1. alpha-aluminum(III) oxide in R-3c, Al-site Ca, net spin 3 μB at charge +2 and 2 μB at charge +1: DFT (r2SCAN) (remark: the spin is unsure; one charge would lose its carrier to a band; such barriers missed their lab check, and real ones can be far lower) height of the crossing point above the initial-state minimum in the configuration coordinate diagram, hole capture at q = +1 0.31 eV
2. bare amorphous InGaZnO4, C atom (bonded to 3 H and N; one of 8 alike) of intact adsorbed Ti(NMe2)4, coverage 0.86 per nm²: PBEsol ΔSCF on r2SCAN+rVV10 geometries (remark: its lab check passed, but had no case like this; one small patch, and a learned potential made the glass; at best metastable, as a reacted form is lower) E_B(C 1s) (adsorbate-free surface E_vac = 0, calibrated to one experimental line) 291.05 eV
3. Cl_O in a-Ga2O3, at an O site originally bonded to Ga at 1.83 Å, Ga at 1.91 Å, Ga at 1.92 Å, Fermi level at the conduction band minimum, against ½Cl2 and ½O2: DFT (r2SCAN) (remark: a learned potential made the glass; not checked against measurements; one site in one model) formation energy in charge state +1 2.83 eV
4. Si(111), with one H on each top Si atom, etch step (*Si)GeF3 + H2O(g) → *SiH + GeF3(OH)(g) (H2O breaking the last Ge-Si back bond), 1.15 nm² cell: r2SCAN+rVV10 (remark: its k-points omit Γ, so the gap may be too wide) vacuum-referenced energy of the slab's lowest unoccupied state after reaction and desorption of any volatile product -3.62 eV